First-principles data

* Na₃Tl₂Br₅ (100) in C2/m, 12.6-Å-thick slab: hybrid DFT (HSE06) calculated VBM–CBM gap 4.3 eV
* VW₂TaS₈ in P3m1, neutral tungsten monovacancy (site 2 of 2), supercell of 36 atoms: HSE06+D3(BJ) (remark: doubtful) total magnetization of the cell 5.712 μB
* In₃AlP₂As₂ in C2, neutral interstitial indium, relative to the pure elements, supercell of 32 atoms: hybrid DFT (HSE06) (remark: doubtful: it includes the strain energy of another functional's geometry) formation energy E_f 4.2 eV
* Fe₅Ni₄ in I4/mmm, ruthenium dopant on an iron site (next to 4 Fe and 8 Ni), 1 out of 15: DFT-PBEsol substitution energy E_sub 0.6 eV